Compound, Space group, Functional, Result
Ra4Cu2O4IBr, P2/m, r2SCAN+rVV10, nearest neighbours (Cu–O) 1.78 Å; nearest neighbours (Ra–O) 2.64 Å; nearest neighbours (Ra–Br) 3.59 Å; nearest neighbours (Ra–I) 3.63 Å
Sn2Fe6Ca3O16, Pm, r2SCAN+U, nearest neighbours (Fe–O) 1.91 Å; nearest neighbours (Sn–O) 2.00 Å; nearest neighbours (Ca–O) 2.36 Å
TaCrRa2O6, Fm-3m, r2SCAN+U, nearest neighbours (Ta–O) 2.02 Å; nearest neighbours (Cr–O) 2.07 Å; nearest neighbours (Ra–O) 2.89 Å
Pd2CoCs2Se4, Fmmm, r2SCAN+rVV10, nearest neighbours (Co–Se) 2.35 Å; nearest neighbours (Pd–Se) 2.47 Å; nearest neighbours (Cs–Se) 3.67 Å
HfIrPdGa, F-43m, r²SCAN, nearest neighbours (Hf–Ir) 2.75 Å; nearest neighbours (Hf–Pd) 2.75 Å; nearest neighbours (Ir–Ga) 2.75 Å
Al3AgCa, I4mm, r²SCAN, nearest neighbours (Ag–Al) 2.58 Å; nearest neighbours (Ca–Ag) 3.21 Å
Ca2Rh4Sn3Sb, P-4m2, r²SCAN, nearest neighbours (Rh–Sn) 2.60 Å; nearest neighbours (Rh–Sb) 2.62 Å; nearest neighbours (Ca–Sn) 3.40 Å
La3Al5O12, Ia-3d, r²SCAN, nearest neighbours (Al–O) 1.79 Å; nearest neighbours (La–O) 2.42 Å